First-principles data

Formula; Space group; Theory; Remark; Energy of mixing from CdTe and CdSe in the P63mc structure [meV/atom]
Cd₄SeTe₃; P6₃mc; PW91; doubtful: it includes the strain energy of another functional's geometry; 6.435